Relaxed structures from a DFT study of Si(OEt)4 adsorbed on hydroxylated β-Ga2O3(010), with 5.8 terminal OH and 5.8 bridging OH per nm²

They can include metastable forms and reference structures, such as a clean host or a free molecule. Learned potentials proposed many of the starting structures, and made any amorphous part.

A slab (C8Ga48H52O92Si), relaxed in r2SCAN+rVV10 with the first 64 atoms held:
201
Lattice="11.595 0 0 -2.9132 11.8541 0 0 0 36" pbc="T T F"
H 0.086 2.013 5
H 5.877 2.017 5.003
H 3.481 5.823 5.08
H 9.279 5.826 5.08
H 0.776 6.104 5.14
H 6.575 6.106 5.142
H 3.143 9.469 5.338
H 8.938 9.467 5.337
O 2.661 6.245 5.365
O 8.458 6.245 5.366
O -0.102 5.953 5.536
O 5.697 5.956 5.538
O 2.764 10.25 5.752
O 8.56 10.249 5.751
O -0.211 1.915 5.909
O 5.583 1.913 5.912
H -0.789 7.461 6.334
H 5.008 7.463 6.335
H 4.661 0.448 6.402
H 10.461 0.448 6.402
H -1.98 11.414 6.382
H 3.818 11.414 6.382
H 4.384 3.201 6.571
H 10.173 3.206 6.567
Ga 0.117 4.928 7.009
Ga 5.914 4.929 7.009
Ga 2.827 6.977 6.999
Ga 8.624 6.977 7
O 1.466 0.061 7.066
O 7.263 0.061 7.067
O -1.32 7.886 7.054
O 4.476 7.888 7.054
O 1.3 11.826 7.138
O 7.098 11.827 7.137
O 1.547 3.789 7.156
O 7.344 3.789 7.156
O 4.306 3.982 7.152
O 10.102 3.982 7.155
O 1.374 8.075 7.207
O 7.172 8.075 7.207
Ga 1.709 9.922 7.244
Ga 7.506 9.922 7.244
Ga 1.116 1.959 7.26
Ga 6.912 1.959 7.261
Ga 2.921 4.041 8.534
Ga 8.717 4.042 8.535
Ga 4.236 1.048 8.644
Ga 10.034 1.049 8.644
O 2.686 2.036 8.598
O 8.483 2.036 8.598
O 0.06 5.902 8.586
O 5.857 5.903 8.587
O 2.857 5.961 8.554
O 8.654 5.961 8.554
Ga -0.029 7.827 8.558
Ga 5.768 7.827 8.558
O 0.17 9.835 8.603
O 5.967 9.835 8.604
Ga -1.381 10.825 8.586
Ga 4.416 10.825 8.587
O 2.834 9.941 8.747
O 8.632 9.941 8.747
O 0.025 1.931 8.768
O 5.823 1.93 8.769
O 9.947 3.979 10.048
O -1.294 7.881 10.037
O 4.503 7.882 10.035
O 1.542 3.846 10.139
O 7.336 3.847 10.133
O 4.146 3.976 10.057
Ga -0.033 4.836 10.069
Ga 5.757 4.837 10.071
Ga 2.897 7.002 10.07
Ga 8.695 7.002 10.071
O 1.33 8.015 10.139
O 7.128 8.015 10.138
O 4.275 0.047 10.187
O 10.071 0.051 10.189
Ga 1.329 1.873 10.219
Ga 7.125 1.87 10.222
Ga 1.549 9.992 10.212
Ga 7.347 9.996 10.21
O -1.399 11.817 10.156
O 4.393 11.816 10.157
Ga 2.991 4.04 11.591
Ga 8.775 4.042 11.559
O 0.044 5.902 11.57
O 5.835 5.898 11.575
O 2.811 5.956 11.584
O 8.604 5.958 11.587
Ga -0.129 7.819 11.561
Ga 5.672 7.818 11.556
O 0.09 9.801 11.649
O 5.891 9.805 11.642
Ga 4.352 1.062 11.73
Ga 10.149 1.068 11.732
O 0.173 1.92 11.741
O 5.964 1.926 11.747
O 2.775 2.056 11.665
O 8.569 2.061 11.662
O 2.708 9.941 11.745
O 8.508 9.947 11.742
Ga -1.475 10.821 11.713
Ga 4.32 10.813 11.711
O 4.263 4.01 13.049
O 10.077 4.009 13
O -1.421 7.847 13.01
O 4.374 7.867 12.996
Ga 0.076 4.886 13.086
Ga 5.851 4.893 13.101
Ga 2.801 6.954 13.121
Ga 8.591 6.952 13.131
O 7.042 7.95 13.148
O 4.268 0.02 13.246
O 1.629 3.909 13.186
O 7.415 3.909 13.179
O 1.248 7.948 13.159
Ga 1.45 9.948 13.232
Ga 7.242 9.957 13.219
O 10.064 0.03 13.253
Ga 1.418 1.909 13.255
Ga 7.198 1.902 13.264
O -1.435 11.832 13.272
O 4.36 11.832 13.26
Ga 8.99 3.999 14.512
Ga -0.305 7.837 14.521
Ga 5.488 7.856 14.505
O 0.011 1.997 14.622
O 2.794 2.155 14.636
O 8.578 2.162 14.636
Ga 3.178 4.008 14.62
O 0.099 5.96 14.597
O 5.91 5.982 14.612
O 0.046 9.685 14.59
O 5.848 9.7 14.579
O 5.835 1.944 14.681
O 2.885 5.906 14.655
O 8.644 5.887 14.671
O 8.538 9.876 14.74
Ga 4.219 1.019 14.803
Ga 10.014 1.033 14.81
O 2.748 9.908 14.765
Ga -1.402 10.789 14.801
Ga 4.409 10.811 14.803
H -0.098 2.808 15.16
H 5.722 2.759 15.217
H 5.436 5.437 15.299
H 3.38 6.449 15.339
H 9.196 6.399 15.34
H -0.28 5.472 15.361
H 8.002 10.31 15.445
H 2.21 10.368 15.46
O 4.65 4.052 15.825
O 10.315 4.041 15.862
O -1.432 7.558 15.984
O 4.368 7.617 15.978
H 3.797 8.385 16.098
H -1.962 8.335 16.19
O 10.265 0.014 16.288
O 1.483 11.81 16.262
O 4.601 11.546 16.437
H 1.372 2.189 16.519
O -1.305 11.5 16.456
H 0.603 11.658 16.648
H 6.75 0.229 16.678
H 4.402 4.283 16.733
H 6.471 11.697 16.672
H -2.184 11.8 16.733
H 10.03 3.954 16.775
O 1.84 4.157 16.807
H 1.092 8.698 16.803
O 1.548 6.75 17.145
C 1.55 2.84 17.368
H 3.596 2.196 17.591
H 6.147 6.057 17.607
C 1.401 8.083 17.653
Si 2.046 5.402 17.871
H 0.635 2.923 17.96
H 2.376 8.457 17.986
C 2.689 2.283 18.19
O 3.645 5.359 18.211
H 4.216 7.342 18.393
H -0.567 7.751 18.424
H 2.419 1.278 18.523
C 5.892 6.043 18.668
C 0.373 8.193 18.756
C 4.431 6.375 18.851
H 0.204 9.248 18.981
H 2.913 2.891 19.067
H 6.119 5.056 19.075
O 1.162 5.136 19.208
H 6.513 6.782 19.177
H 0.699 7.689 19.666
H 4.166 6.411 19.914
H 0.862 2.79 20.499
H 2.653 4.536 20.519
C 1.594 4.818 20.525
C 0.745 3.701 21.088
H -0.308 3.985 21.079
H 1.494 5.718 21.143
H 1.037 3.486 22.117

A slab (C8Ga48H52O92Si), relaxed in r2SCAN+rVV10 with the first 64 atoms held:
201
Lattice="11.595 0 0 -2.9132 11.8541 0 0 0 36" pbc="T T F"
H 0.086 2.013 5
H 5.877 2.017 5.003
H 3.481 5.823 5.08
H 9.279 5.826 5.08
H 0.776 6.104 5.14
H 6.575 6.106 5.142
H 3.143 9.469 5.338
H 8.938 9.467 5.337
O 2.661 6.245 5.365
O 8.458 6.245 5.366
O -0.102 5.953 5.536
O 5.697 5.956 5.538
O 2.764 10.25 5.752
O 8.56 10.249 5.751
O -0.211 1.915 5.909
O 5.583 1.913 5.912
H -0.789 7.461 6.334
H 5.008 7.463 6.335
H 4.661 0.448 6.402
H 10.461 0.448 6.402
H -1.98 11.414 6.382
H 3.818 11.414 6.382
H 4.384 3.201 6.571
H 10.173 3.206 6.567
Ga 0.117 4.928 7.009
Ga 5.914 4.929 7.009
Ga 2.827 6.977 6.999
Ga 8.624 6.977 7
O 1.466 0.061 7.066
O 7.263 0.061 7.067
O -1.32 7.886 7.054
O 4.476 7.888 7.054
O 1.3 11.826 7.138
O 7.098 11.827 7.137
O 1.547 3.789 7.156
O 7.344 3.789 7.156
O 4.306 3.982 7.152
O 10.102 3.982 7.155
O 1.374 8.075 7.207
O 7.172 8.075 7.207
Ga 1.709 9.922 7.244
Ga 7.506 9.922 7.244
Ga 1.116 1.959 7.26
Ga 6.912 1.959 7.261
Ga 2.921 4.041 8.534
Ga 8.717 4.042 8.535
Ga 4.236 1.048 8.644
Ga 10.034 1.049 8.644
O 2.686 2.036 8.598
O 8.483 2.036 8.598
O 0.06 5.902 8.586
O 5.857 5.903 8.587
O 2.857 5.961 8.554
O 8.654 5.961 8.554
Ga -0.029 7.827 8.558
Ga 5.768 7.827 8.558
O 0.17 9.835 8.603
O 5.967 9.835 8.604
Ga -1.381 10.825 8.586
Ga 4.416 10.825 8.587
O 2.834 9.941 8.747
O 8.632 9.941 8.747
O 0.025 1.931 8.768
O 5.823 1.93 8.769
O 9.948 3.975 10.046
O -1.294 7.881 10.036
O 4.502 7.879 10.037
O 1.544 3.849 10.139
O 7.337 3.845 10.131
O 4.145 3.98 10.058
Ga -0.035 4.835 10.068
Ga 5.759 4.836 10.068
Ga 2.896 6.997 10.077
Ga 8.695 7.004 10.07
O 1.33 8.013 10.139
O 7.128 8.015 10.138
O 4.274 0.048 10.188
O 10.073 0.05 10.188
Ga 1.331 1.875 10.22
Ga 7.126 1.868 10.221
Ga 1.55 9.992 10.212
Ga 7.347 9.995 10.21
O -1.399 11.818 10.156
O 4.394 11.814 10.157
Ga 2.988 4.045 11.589
Ga 8.779 4.038 11.558
O 0.045 5.901 11.569
O 5.839 5.898 11.57
O 2.812 5.962 11.601
O 8.605 5.953 11.581
Ga -0.125 7.817 11.558
Ga 5.669 7.816 11.557
O 0.09 9.8 11.649
O 5.889 9.802 11.641
Ga 4.351 1.064 11.73
Ga 10.154 1.071 11.729
O 0.176 1.927 11.742
O 5.966 1.925 11.744
O 2.775 2.062 11.668
O 8.572 2.058 11.659
O 2.708 9.938 11.744
O 8.509 9.95 11.741
Ga -1.473 10.822 11.713
Ga 4.32 10.812 11.712
O 4.267 4.015 13.043
O 10.085 4.008 12.998
O -1.425 7.845 13
O 4.383 7.856 13.013
Ga 0.079 4.894 13.09
Ga 5.863 4.883 13.088
Ga 8.591 6.945 13.125
Ga 2.806 6.954 13.149
O 7.05 7.953 13.146
O 4.261 0.023 13.246
O 10.066 0.034 13.248
O 1.634 3.918 13.195
O 7.425 3.901 13.166
O 1.244 7.938 13.163
Ga 1.445 9.949 13.229
Ga 7.243 9.964 13.216
Ga 1.417 1.914 13.261
Ga 7.2 1.895 13.262
O -1.436 11.837 13.269
O 4.359 11.826 13.264
Ga 8.994 3.993 14.507
Ga -0.323 7.847 14.515
Ga 5.524 7.859 14.504
O 0.014 1.988 14.631
O 2.792 2.165 14.646
O 8.58 2.161 14.638
Ga 3.205 4.007 14.61
O 0.091 5.96 14.614
O 5.926 5.968 14.587
O 0.038 9.688 14.582
O 5.851 9.708 14.571
O 5.833 1.949 14.662
O 2.879 5.909 14.703
O 8.646 5.878 14.661
O 2.738 9.887 14.742
O 8.535 9.884 14.739
Ga 4.219 1.022 14.804
Ga 10.013 1.027 14.809
Ga -1.405 10.796 14.799
Ga 4.392 10.792 14.803
H -0.092 2.797 15.171
H 5.714 2.767 15.196
H -0.337 5.454 15.346
H 5.489 5.457 15.315
H 9.182 6.402 15.335
H 3.418 6.416 15.379
H 7.998 10.319 15.444
H 2.203 10.312 15.456
O 4.659 4.036 15.831
O 10.328 4.051 15.854
O 4.507 7.542 16.012
O -1.469 7.569 15.967
H 1.455 7.526 16.237
H -2.01 8.342 16.161
O 10.247 0.004 16.284
O 1.498 11.828 16.266
H 4.101 8.298 16.445
O 4.571 11.503 16.448
O -1.299 11.494 16.456
H 1.366 2.241 16.607
H 6.694 0.135 16.713
H 0.626 11.678 16.667
H 6.454 11.685 16.668
H -2.168 11.815 16.735
H 10.058 3.936 16.769
H 4.409 4.034 16.765
O 1.972 4.12 17.125
C 1.319 7.432 17.324
C 1.53 2.791 17.529
H 0.39 6.882 17.497
H 0.437 9.37 17.523
H 3.498 1.963 17.85
O 2.445 6.7 17.807
H 2.189 9.355 17.777
H 5.101 6.394 17.866
C 1.264 8.802 17.955
H 0.584 2.901 18.066
Si 2.464 5.161 18.3
C 2.547 2.058 18.376
H 2.179 1.05 18.574
O 4.013 4.825 18.673
H 6.021 5.119 18.694
C 5.123 5.741 18.741
H 1.108 8.729 19.032
H 2.723 2.555 19.331
O 1.459 4.873 19.543
C 5.103 6.55 20.016
H 4.216 7.185 20.055
H 5.981 7.199 20.056
H 1.921 7.289 20.746
C 1.718 5.147 20.918
H 5.115 5.903 20.895
H 0.269 6.734 21.049
H 2.778 4.973 21.134
C 1.319 6.559 21.289
H 1.138 4.422 21.494
H 1.463 6.724 22.358

A slab (C8Ga48H52O92Si), relaxed in r2SCAN+rVV10 with the first 64 atoms held:
201
Lattice="11.595 0 0 -2.9132 11.8541 0 0 0 36" pbc="T T F"
H 0.086 2.013 5
H 5.877 2.017 5.003
H 3.481 5.823 5.08
H 9.279 5.826 5.08
H 0.776 6.104 5.14
H 6.575 6.106 5.142
H 3.143 9.469 5.338
H 8.938 9.467 5.337
O 2.661 6.245 5.365
O 8.458 6.245 5.366
O -0.102 5.953 5.536
O 5.697 5.956 5.538
O 2.764 10.25 5.752
O 8.56 10.249 5.751
O -0.211 1.915 5.909
O 5.583 1.913 5.912
H -0.789 7.461 6.334
H 5.008 7.463 6.335
H 4.661 0.448 6.402
H 10.461 0.448 6.402
H -1.98 11.414 6.382
H 3.818 11.414 6.382
H 4.384 3.201 6.571
H 10.173 3.206 6.567
Ga 0.117 4.928 7.009
Ga 5.914 4.929 7.009
Ga 2.827 6.977 6.999
Ga 8.624 6.977 7
O 1.466 0.061 7.066
O 7.263 0.061 7.067
O -1.32 7.886 7.054
O 4.476 7.888 7.054
O 1.3 11.826 7.138
O 7.098 11.827 7.137
O 1.547 3.789 7.156
O 7.344 3.789 7.156
O 4.306 3.982 7.152
O 10.102 3.982 7.155
O 1.374 8.075 7.207
O 7.172 8.075 7.207
Ga 1.709 9.922 7.244
Ga 7.506 9.922 7.244
Ga 1.116 1.959 7.26
Ga 6.912 1.959 7.261
Ga 2.921 4.041 8.534
Ga 8.717 4.042 8.535
Ga 4.236 1.048 8.644
Ga 10.034 1.049 8.644
O 2.686 2.036 8.598
O 8.483 2.036 8.598
O 0.06 5.902 8.586
O 5.857 5.903 8.587
O 2.857 5.961 8.554
O 8.654 5.961 8.554
Ga -0.029 7.827 8.558
Ga 5.768 7.827 8.558
O 0.17 9.835 8.603
O 5.967 9.835 8.604
Ga -1.381 10.825 8.586
Ga 4.416 10.825 8.587
O 2.834 9.941 8.747
O 8.632 9.941 8.747
O 0.025 1.931 8.768
O 5.823 1.93 8.769
O 9.949 3.988 10.048
O -1.29 7.885 10.041
O 1.541 3.847 10.131
O 7.34 3.857 10.128
O 4.152 3.977 10.051
Ga -0.031 4.843 10.071
Ga 5.76 4.848 10.081
Ga 2.904 7.011 10.057
Ga 8.696 7.009 10.068
O 4.513 7.883 10.054
O 1.333 8.018 10.142
O 7.127 8.012 10.149
O 4.279 0.046 10.186
O 10.069 0.044 10.187
Ga 1.326 1.868 10.22
Ga 7.129 1.874 10.212
Ga 1.548 9.993 10.211
Ga 7.348 9.987 10.218
O -1.405 11.811 10.157
O 4.393 11.815 10.154
O 2.773 2.05 11.645
O 8.571 2.067 11.645
Ga 2.987 4.034 11.57
Ga 8.777 4.059 11.556
O 0.06 5.91 11.573
O 5.844 5.897 11.594
O 2.829 5.957 11.563
O 8.621 5.98 11.594
Ga -0.126 7.825 11.567
Ga 5.671 7.814 11.603
O 0.088 9.809 11.647
Ga 4.353 1.069 11.723
Ga 10.145 1.063 11.729
O 0.17 1.911 11.741
O 5.961 1.945 11.731
O 5.894 9.794 11.655
Ga -1.489 10.813 11.714
Ga 4.323 10.801 11.7
O 2.704 9.939 11.752
O 8.499 9.932 11.758
O 4.288 3.966 13.02
O 10.086 4.005 12.992
O -1.399 7.86 13.035
O 1.627 3.88 13.148
Ga 0.086 4.878 13.08
Ga 5.858 4.886 13.121
Ga 2.823 6.988 13.072
Ga 8.603 6.989 13.13
O 4.415 7.856 13.066
Ga 7.21 1.909 13.216
O 7.438 3.932 13.156
O 7.038 7.946 13.221
O 1.262 7.971 13.169
Ga 1.427 9.989 13.226
Ga 7.219 9.957 13.247
O 4.378 11.838 13.223
O 10.068 0.033 13.254
O 4.278 0.059 13.256
Ga 1.423 1.892 13.251
O -1.437 11.826 13.267
Ga 3.203 3.99 14.546
Ga 8.991 3.995 14.496
O 2.751 5.86 14.544
Ga -0.259 7.852 14.531
O 2.804 2.157 14.627
O 8.584 2.164 14.6
O 0.067 5.935 14.596
O 0.045 9.712 14.577
O 5.804 9.722 14.603
O 0.04 1.963 14.655
O 5.891 2.008 14.69
O 5.774 5.918 14.654
O 8.65 5.902 14.66
Ga 5.511 7.845 14.666
O 8.525 9.9 14.747
Ga 10.018 1.038 14.809
Ga 4.264 1.078 14.82
O 2.716 9.977 14.786
Ga -1.411 10.799 14.809
Ga 4.395 10.861 14.795
H -0.016 2.744 15.235
H 5.291 5.372 15.349
H -0.39 5.462 15.33
H 3.162 6.395 15.262
H 6.443 1.707 15.443
H 9.181 6.356 15.357
H 7.996 10.297 15.478
H 2.171 10.463 15.47
H 3.289 8.587 15.585
O 3.881 7.83 15.8
O 10.285 4.048 15.876
O 4.295 4.226 16.035
O -1.207 7.555 16.091
O 7.321 0.13 16.225
O 10.198 0.019 16.291
O 1.502 11.845 16.266
H 7.975 7.804 16.405
O -1.235 11.481 16.467
H -1.438 8.356 16.57
H 0.605 11.705 16.627
H 1.754 6.114 16.718
O 5.974 7.673 16.677
H 6.41 11.755 16.692
H 0.885 0.093 16.756
H 9.955 3.985 16.776
H 3.906 4.726 16.768
H 7.335 5.383 16.79
H 3.649 11.759 16.781
C 7.304 7.493 17.206
H 1.751 7.699 17.492
C 7.564 6.061 17.614
C 2.027 6.646 17.636
Si 4.495 7.801 17.577
O 3.833 9.318 17.71
H 8.619 5.95 17.88
O 3.434 6.53 17.872
H 7.433 8.168 18.052
H 6.952 5.792 18.472
H 0.186 6.122 18.595
H 4.085 11.119 18.639
H 1.655 10.507 18.658
C 1.258 6.062 18.799
C 3.756 10.107 18.895
H 1.528 5.015 18.951
O 5.335 7.648 19.022
C 2.338 10.131 19.422
H 4.453 9.73 19.646
H 1.465 6.604 19.723
H 2.013 9.13 19.712
H 4.646 5.18 19.854
H 3.663 7.443 20.239
C 4.748 7.289 20.259
H 2.266 10.78 20.297
C 5.046 5.848 20.618
H 6.123 5.686 20.7
H 5.158 7.959 21.026
H 4.591 5.592 21.578

A slab (C8Ga48H52O92Si), relaxed in r2SCAN+rVV10 with the first 64 atoms held:
201
Lattice="11.595 0 0 -2.9132 11.8541 0 0 0 36" pbc="T T F"
H 0.086 2.013 5
H 5.877 2.017 5.003
H 3.481 5.823 5.08
H 9.279 5.826 5.08
H 0.776 6.104 5.14
H 6.575 6.106 5.142
H 3.143 9.469 5.338
H 8.938 9.467 5.337
O 2.661 6.245 5.365
O 8.458 6.245 5.366
O -0.102 5.953 5.536
O 5.697 5.956 5.538
O 2.764 10.25 5.752
O 8.56 10.249 5.751
O -0.211 1.915 5.909
O 5.583 1.913 5.912
H -0.789 7.461 6.334
H 5.008 7.463 6.335
H 4.661 0.448 6.402
H 10.461 0.448 6.402
H -1.98 11.414 6.382
H 3.818 11.414 6.382
H 4.384 3.201 6.571
H 10.173 3.206 6.567
Ga 0.117 4.928 7.009
Ga 5.914 4.929 7.009
Ga 2.827 6.977 6.999
Ga 8.624 6.977 7
O 1.466 0.061 7.066
O 7.263 0.061 7.067
O -1.32 7.886 7.054
O 4.476 7.888 7.054
O 1.3 11.826 7.138
O 7.098 11.827 7.137
O 1.547 3.789 7.156
O 7.344 3.789 7.156
O 4.306 3.982 7.152
O 10.102 3.982 7.155
O 1.374 8.075 7.207
O 7.172 8.075 7.207
Ga 1.709 9.922 7.244
Ga 7.506 9.922 7.244
Ga 1.116 1.959 7.26
Ga 6.912 1.959 7.261
Ga 2.921 4.041 8.534
Ga 8.717 4.042 8.535
Ga 4.236 1.048 8.644
Ga 10.034 1.049 8.644
O 2.686 2.036 8.598
O 8.483 2.036 8.598
O 0.06 5.902 8.586
O 5.857 5.903 8.587
O 2.857 5.961 8.554
O 8.654 5.961 8.554
Ga -0.029 7.827 8.558
Ga 5.768 7.827 8.558
O 0.17 9.835 8.603
O 5.967 9.835 8.604
Ga -1.381 10.825 8.586
Ga 4.416 10.825 8.587
O 2.834 9.941 8.747
O 8.632 9.941 8.747
O 0.025 1.931 8.768
O 5.823 1.93 8.769
O 9.948 3.976 10.046
O -1.293 7.88 10.037
O 4.502 7.879 10.038
O 7.336 3.845 10.13
O 1.544 3.851 10.14
O 4.144 3.981 10.061
Ga -0.034 4.837 10.071
Ga 5.758 4.836 10.069
Ga 2.897 6.997 10.078
Ga 8.695 7.004 10.069
O 1.33 8.012 10.139
O 7.127 8.014 10.138
O 4.274 0.047 10.187
O 10.073 0.049 10.186
Ga 1.331 1.876 10.219
Ga 7.126 1.868 10.221
Ga 1.55 9.991 10.211
Ga 7.346 9.994 10.209
O -1.398 11.819 10.156
O 4.393 11.814 10.157
Ga 2.987 4.048 11.596
Ga 8.777 4.037 11.556
O 0.045 5.9 11.575
O 5.837 5.896 11.571
O 2.814 5.966 11.604
O 8.604 5.952 11.579
Ga -0.124 7.815 11.559
Ga 5.669 7.815 11.56
O 0.091 9.798 11.649
O 5.89 9.802 11.638
Ga 4.349 1.065 11.729
Ga 10.155 1.072 11.725
O 0.175 1.929 11.74
O 5.963 1.925 11.742
O 2.773 2.063 11.666
O 8.572 2.057 11.657
O 2.708 9.933 11.743
O 8.511 9.949 11.739
Ga -1.473 10.822 11.713
Ga 4.319 10.809 11.71
O 10.082 4.011 13
O -1.423 7.841 13
O 4.39 7.863 13.022
O 4.256 4.013 13.053
Ga 0.076 4.896 13.099
Ga 5.854 4.875 13.088
Ga 8.591 6.943 13.121
O 7.054 7.955 13.145
O 4.263 0.021 13.243
O 10.069 0.034 13.243
O 1.63 3.921 13.202
O 7.421 3.897 13.163
Ga 2.813 6.961 13.151
O 1.244 7.936 13.168
Ga 1.444 9.947 13.227
Ga 7.244 9.964 13.212
Ga 1.419 1.915 13.255
Ga 7.197 1.892 13.261
O -1.438 11.837 13.268
O 4.357 11.824 13.261
Ga 8.981 3.989 14.502
Ga -0.329 7.848 14.519
Ga 5.541 7.857 14.511
O 0.009 1.992 14.622
O 2.794 2.158 14.634
O 8.575 2.155 14.635
Ga 3.194 4.007 14.634
O 0.087 5.959 14.633
O 5.931 5.964 14.578
O 0.036 9.688 14.583
O 5.857 9.714 14.567
O 5.835 1.947 14.665
O 2.891 5.918 14.702
O 8.645 5.875 14.653
O 2.738 9.889 14.741
O 8.537 9.884 14.739
Ga 4.222 1.022 14.8
Ga 10.012 1.026 14.803
Ga -1.404 10.799 14.8
Ga 4.395 10.79 14.8
H -0.096 2.805 15.155
H 5.71 2.767 15.198
H 5.494 5.456 15.307
H 9.172 6.398 15.334
H -0.344 5.466 15.368
H 3.405 6.415 15.397
H 7.997 10.315 15.442
H 2.205 10.314 15.457
O 4.669 4.031 15.828
O 10.283 4.047 15.88
O 4.582 7.548 16.049
O -1.493 7.575 15.963
H 1.492 7.861 16.146
H -2.049 8.345 16.129
O 10.247 0.019 16.289
O 1.487 11.832 16.267
O 4.572 11.494 16.449
H 1.433 2.14 16.512
H 4.208 8.316 16.49
O -1.308 11.492 16.459
H 6.702 0.138 16.71
H 9.99 3.756 16.747
H 0.611 11.691 16.663
H 6.453 11.691 16.666
H -2.185 11.793 16.74
H 4.444 4.103 16.768
O 1.925 4.071 16.95
C 1.366 7.611 17.211
H 0.372 7.178 17.338
C 1.512 2.745 17.408
O 2.385 6.674 17.523
H 2.473 9.359 17.844
H 0.718 9.569 17.78
H 3.475 2.011 17.918
H 0.521 2.841 17.862
C 1.516 8.868 18.035
Si 2.331 5.177 18.109
H -0.418 5.119 18.222
H 4.936 6.57 18.295
C 2.485 2.099 18.368
O 3.857 4.827 18.547
H 2.131 1.089 18.584
C 4.806 5.788 19.047
H 5.748 5.244 19.147
H 1.455 8.639 19.101
H 2.572 2.645 19.307
C -0.107 5.059 19.274
O 1.32 5.028 19.373
H -0.343 7.174 19.631
H -0.483 4.114 19.68
H 9.833 6.2 20.028
C -0.67 6.224 20.054
H 3.443 6.922 20.275
C 4.374 6.36 20.377
H 5.139 7.041 20.755
H 4.219 5.567 21.11
H -0.345 6.177 21.094

The free adsorbate (C8H20O4Si), relaxed in r2SCAN+rVV10:
33
C8H20O4Si
Si -0.048 0.463 -0.58
C -0.075 -2.785 -1.14
C -1.236 -1.834 -1.349
O -0.8 -0.51 -1.637
H 0.524 -2.49 -0.275
H 0.579 -2.787 -2.012
H -0.443 -3.8 -0.974
H -1.886 -1.819 -0.466
H -1.84 -2.151 -2.202
C -0.894 -1.497 2.571
C -0.032 -0.377 2.032
O -0.665 0.238 0.915
H -0.437 -1.929 3.464
H -1.883 -1.122 2.835
H -1.011 -2.288 1.829
H 0.117 0.39 2.8
H 0.955 -0.757 1.744
C 3.803 0.25 0.169
C 2.513 1.01 -0.026
O 1.546 0.14 -0.615
H 3.653 -0.599 0.838
H 4.165 -0.129 -0.787
H 4.567 0.899 0.598
H 2.144 1.392 0.936
H 2.661 1.872 -0.683
C -2.673 2.28 -1.293
C -1.392 2.809 -0.685
O -0.26 2.008 -1.018
H -2.926 1.301 -0.881
H -3.498 2.962 -1.079
H -2.572 2.179 -2.373
H -1.175 3.812 -1.061
H -1.482 2.869 0.405
